First-principles data

1. pyrochlore Pb₂Ho₂O₇: DFT-r2SCAN (remark: 4f moments left out) net magnetization 0.00 μ_B/atom
2. Co₂AlSb [I4/mmm, No. 139]: DFT-r2SCAN volume 16.8 Å³ per atom
3. YAG (Y₃Al₅O₁₂): G0W0 with the Bethe-Salpeter equation (from r2SCAN) theoretical optical bandgap at the G0W0/BSE level 6.63 eV, lowest direct excitonic transition energy from G₀W₀ and the Bethe–Salpeter equation 6.63 eV, theoretical Eb of the optical-gap exciton 0.79 eV [expt.: band gap = 6.5 eV (garnet, 298 K)]
4. AlIrO₃ [P6₃/mmc, No. 194]: DFT-r2SCAN volume 9.9 Å³ per atom
5. Sr₇PbCu₂₄O₃₂ [Pmmm, No. 47]: r2SCAN+U crystal density 5.56 g cm⁻³, energy relative to competing phases 33 meV/atom
6. YThSi₂ [Cmcm, No. 63]: DFT-r2SCAN theoretical electronic band gap 0.00 eV
7. PbBe₄TiO₇ [P6₃mc, No. 186], neutral O-site vacancy: DFT-r2SCAN ΔM_tot per vacancy 0.00 μ_B
8. Ba5(BO3)3Br [C2221]: r2SCAN+rVV10 crystal density 5.05 g cm⁻³, energy relative to competing phases -6 meV/atom, E_coh per atom 6.23 eV atom⁻¹
9. Sr₄AgInTe₂O₁₂ [P1̄, No. 2]: DFT-r2SCAN shear modulus 47 GPa, modulus of elasticity in tension 125 GPa
10. NiPdBe [P4/nmm], (103) surface: r2SCAN+rVV10 specific surface energy 2.28 J m-2
11. CsYTe₂ [R3̄m, No. 166]: DFT-r2SCAN shear modulus 17 GPa, modulus of elasticity in tension 43 GPa
12. TiGeF₆ [P1, No. 1]: evGW0 theoretical electronic band gap 7.91 eV
13. SrCuSb [P63/mmc]: DFT-r2SCAN crystal density 5.79 g cm⁻³, energy relative to competing phases -55 meV/atom, E_coh per atom 3.58 eV atom⁻¹
14. Sr3LaO4 [Pm-3m]: r2SCAN+rVV10 crystal density 5.75 g cm⁻³, energy relative to competing phases 55 meV/atom, E_coh per atom 5.70 eV atom⁻¹, density of states at the Fermi energy 0.21 per eV per atom
15. rooseveltite (BiAsO₄), (110) face: DFT-r2SCAN specific surface energy 0.43 J m-2
16. Mg₄ZrS₅(101̄7) [P6₃/mmc, No. 194]: DFT-r2SCAN (remark: may be polar) specific surface energy 1.03 J m-2
17. Mg₂Sn₃Se₅S₃(100) [P2₁3, No. 198]: r2SCAN+rVV10 specific surface energy 0.36 J m-2
18. MgBeSe₂(102) [I4̄2d, No. 122]: r2SCAN+rVV10 E_vac − E_VBM 6.33 eV
19. CuMgAlS₃ [C222₁, No. 20]: DFT-HSE06 volume 20.0 Å³ per atom
20. RuSb₂ [Pa3̄, No. 205]: DFT-r2SCAN crystal density 8.55 g cm⁻³, E_coh per atom 3.75 eV atom⁻¹, density of states at the Fermi energy 0.891 per eV per atom [expt.: RuSb2 (loellingite, Pnnm): density = 9.063 g/cm³ (298 K)]
21. Co₂CrGe(110) [Fm3̄m, No. 225], slab: large: learned potential, on a structure that it relaxed and DFT didn't MLIP adsorption energy of N (MLIP-relaxed structure, no DFT relaxation) -1.31 eV, MLIP adsorption energy of O (MLIP-relaxed structure, no DFT relaxation) -1.11 eV, MLIP-predicted adsorption energy difference (N minus O) at the MLIP-optimized geometry without DFT reoptimization -0.20 eV
22. Ti₂FeCo₃GaGe [P4/nmm, No. 129]: DFT-r2SCAN (remark: the magnetic order is undecided) net magnetization 0.00 μ_B/atom
23. Pb₃Ru₃O₁₀ [Imm2, No. 44]: DFT-r2SCAN net magnetization 0.02 μ_B/atom
24. Zr₂AuGa [Amm2, No. 38]: DFT-r2SCAN volume 19.8 Å³ per atom